| Crystal | Method | Remark | Segregation energy from the Ir lattice interior, most stable bulk site as reference (negative = stable segregation) [eV] |
|---|---|---|---|
| C diffusion along the Σ5 (310)[001] symmetric tilt grain boundary in fcc Ir | PBEsol | the same calculation in r2SCAN missed its lab check | -1.85 |